Calculated properties

formula, space group, system, functional, result
NbReSi2, Pbam, -, r2SCAN, formation enthalpy -0.4 eV/atom
Li3Y7Ge2S8, P1, -, HSE06, calculated band-gap energy 0.7 eV
Ta2NbOs2, I4/mmm, -, r2SCAN, ρ_calc 16.85 g/cm³; E_hull (compound itself excluded from the hull) 110 meV per atom; crystal binding energy relative to isolated atoms 7.99 eV/atom; DOS(EF) 0.78 per eV per atom
K3Sr2Ca2Bi3F20, I41/amd, -, r2SCAN, atomic volume 16 Å³ per atom
Ti3Al7, C2/m, -, r2SCAN, ρ_calc 3.53 g/cm³; E_hull (compound itself excluded from the hull) 27 meV per atom; crystal binding energy relative to isolated atoms 4.35 eV/atom; DOS(EF) 0.45 per eV per atom
MgZn2Be2Te5, C2, -, r2SCAN, compression modulus 50 GPa
Ga10O14S, C2/m, -, r2SCAN, ρ_calc 5.79 g/cm³; E_hull (compound itself excluded from the hull) 40 meV per atom; crystal binding energy relative to isolated atoms 4.81 eV/atom
SrSc2Te4, Pnma, -, r2SCAN+rVV10, shear modulus of elasticity 26 GPa; elastic modulus 67 GPa
MnFe2Co3, P-3m1, -, r2SCAN, formation enthalpy -0.2 eV/atom
CsBa2Sr2Ca2H5S4, I4/mmm, -, r2SCAN, magnetic moment per atom 0.0 μB/atom
graphane (CH), P-3m1, (0001)-oriented surface, r2SCAN+rVV10, specific surface energy 0.1 J/m²
KLi8CuCo5Si5O20, Pc, -, r2SCAN+U, atomic volume 11 Å³ per atom